Computed values

single Ag atom on freestanding 1H-MoSe2 monolayer with one Se vacancy in the top Se layer
functional: r²SCAN+rVV10
remark: this method missed its lab check
E_b at the lowest-energy site, relative to the free atom (positive = bound): 2.76 eV
relative energy of the permeation transition state (reference: isolated atom): 2.06 eV
energy relative to bulk Ag at its deepest site: 0.41 eV
transition-state energy of through-layer migration, bulk silver as reference: 5.22 eV
most favorable site energy, adatom on the perfect sheet as reference: -1.91 eV
E_TS for penetration vs. adatom on the pristine sheet: 2.90 eV

the gas-phase dissociation InH2(OH) → InH2 + OH
functional: r²SCAN-D4//ωB97X-D3(BJ)
remark: not checked against measurements
energy required to break the bond at T = 0 K: 3.81 eV

hexagonal La2O3, vacancy-vacancy pair (VO–VLa), lowest formation energy configuration for each q
functional: DD-r²SCAN
remark: the pair may not be bound; its two charges lie on unlike sites or axes; not checked against measurements
triple acceptor level (-2/-3) above E_v: 5.61 eV
shift per unit pressure of the (-2/-3) defect level measured from the valence band edge, E_T − E_V: 56 meV/GPa
pressure coefficient of the energy separation from the (-2/-3) level up to the CBM: -53 meV/GPa

Ge (Fd-3m, #227), under uniaxial tension along [221], all other stress components relaxed
functional: PBEsol
true tensile stress σ at ε = 15%: 12.0 GPa
true tensile stress σ at ε = 17.5%: 12.2 GPa
true tensile stress σ at ε = 20%: 12.1 GPa
true tensile stress σ at ε = 22.5%: 10.5 GPa

H-capped (001) face of silicon with 2×1 periodicity, band of the scissor of GeH2 bonded to two Si (one mode per cell) at the reacting site before the step H* + H* → H2(g) (with one atom from each of two neighbouring top atoms that aren't dimerised (SiH-H and GeH-H); each site atom also has an outer H), in-plane cell area of 2.4 nm²
functional: r²SCAN+rVV10
vibrational frequency in the harmonic approximation: 844 cm-1
harmonic frequency ω of the deuterated analog (D for H): 601 cm-1

sinoite (Si2N2O), H-Al pair (H_i–Al_Si), charge -1, spin 1/2, about C1 symmetry, nucleus: O with 2 Si at 1.61 to 1.63 Å, 2.46 Å from the atom with the most spin
functional: r²SCAN on HSE06 geometries
remark: this charge is never the stable one; in a test radical the isotropic part was over 25% off the all-electron value
¹⁷O A_iso: -18.1 MHz
anisotropic ¹⁷O hyperfine coupling constant b (A∥ = a + 2b): -3.94 MHz

amorphous InGaZnO4 of low density (5.24 g/cm³), O atom (bonded to 2 Ga and 1 Zn; 3.89 Å from the defect) at interstitial H (charge +1; as a hydroxyl; nearest metals In at 2.8 Å, Zn at 2.9 Å, In at 3.0 Å, Zn at 3.0 Å and In at 3.1 Å)
functional: LAK on r²SCAN geometries
remark: such values missed their lab check; a learned potential made the glass; includes a lasting rearrangement of the glass
NQCC C_Q for ¹⁷O: -5.60 MHz

amorphous InZnO_x (In/Zn = 1/3), O atom (bonded to 1 In and 3 Zn; 2.77 Å from the defect) at an O vacancy holding one H (charge -1; as H on metal; the missing O was bonded to 1 In and 3 Zn; nearest metals Zn at 1.5 Å, Zn at 1.7 Å, Zn at 1.8 Å, Zn at 2.6 Å and Zn at 2.9 Å)
functional: r2SCAN
remark: not checked against measurements; a learned potential made the glass; metals trap two of the electrons, and in HSE06 such forms are almost never as stable as charge +1; without the cell's charged background, about 0.2 eV higher per unit of positive charge; with the core hole its sign may differ
O 1s XPS binding energy shift (initial-state approximation) referenced to the mean of all O sites in the defect-free film: -0.05 eV
change in the atom's initial-state O 1s binding energy on introducing the defect: -0.07 eV

Al-doped anatase TiO2 with 1 Al on the Ti sublattice and 1 H at interstitial sites per 8 f.u., lowest-energy configuration found, zero stress, space group P1
functional: r²SCAN+rVV10
remark: not checked against measurements
effective CN of Al atoms: 6
largest Al displacement magnitude u_max from ideal positions: 0.03 angstrom
largest O displacement magnitude u_max from ideal positions: 0.36 angstrom
average length of the bonds to hydrogen: 0.976 angstrom
shortest H bond length: 0.976 angstrom
effective CN of H atoms: 1

the gas-phase dissociation WF3⁻ → WF2⁻ + F
functional: ωB97M-V//ωB97X-D3(BJ)
remark: not checked against measurements; a ground state's spin is unsure
dissociation energy (T = 0 K): 5.41 eV

*AlCl3I → *AlCl2I + *Cl on Al3Ta(110) (Al-terminated)
functional: RPBE//rev-vdW-DF2
remark: this method puts whole depositions too far uphill
reaction energy with each species adsorbed separately: -0.66 eV

(0001)-oriented wurtzite Al0.67Sc0.33N between short-circuited nitrogen-terminated NbN(111) electrodes, 8 cation planes in the film, cation-ordered with zigzag chains of the minority species, lattice mismatch taken up by straining the rock-salt NbN, sharp-interface monodomain model
functional: RPBE on r²SCAN+rVV10 geometries
remark: the same calculation in r2SCAN+rVV10 missed its lab check; the electrode is strained by up to 5.0%; an electrode reconstructed; includes any change in the interface's bonding
electron barrier with polarization pointing away from the electrode minus that with it pointing toward the electrode: 0.12 eV

aqueous conversion of [CoCl3(H2O)3] (octahedral, singlet) to [CoCl3(H2O)2] (trigonal bipyramidal, quintet), H₂O(l) used to balance the equation
functional: LC-ωPBE-D3(BJ)/SMD//B3LYP-D4 with no outer waters
remark: not checked against measurements
ΔG°(25 °C): 6.7 kJ mol⁻¹

amorphous 4:2:3 indium-gallium-zinc oxide, O atom (bonded to 2 Ga and 2 Zn; 2.99 Å from the defect) at an O vacancy holding one H (charge +1; as H on metal; the missing O was bonded to 1 In, 1 Ga and 2 Zn; nearest metals Zn at 1.9 Å, Zn at 2.0 Å, Ga at 2.9 Å, Ga at 3.0 Å and In at 3.7 Å)
functional: r2SCAN
remark: not checked against measurements; a learned potential made the glass; includes a lasting rearrangement of the glass; without the cell's charged background, about 0.2 eV higher per unit of positive charge; with the core hole its sign may differ
O 1s XPS binding energy shift (initial-state approximation) referenced to the mean of all O sites in the defect-free film: 0.93 eV
change in the atom's initial-state O 1s binding energy on introducing the defect: 0.14 eV

gaseous MgCl(NHtBu), name: (tert-butylamido)chloromagnesium
functional: r²SCAN-D4//ωB97X-D3(BJ)
remark: not checked against measurements
vertical ionisation energy (VIE): 7.89 eV
IE_ad: 7.63 eV
EA_adiab: 0.77 eV
vertical detachment energy of the anion: 1.46 eV

decomposition of adsorbed CHC to adsorbed CH and adsorbed atomic carbon on the Co(0001) surface
functional: optB88-vdW//rev-vdW-DF2
remark: the same calculation in rev-vdW-DF2 missed its lab check
barrier height from the adsorbed reactant to the transition state: 1.36 eV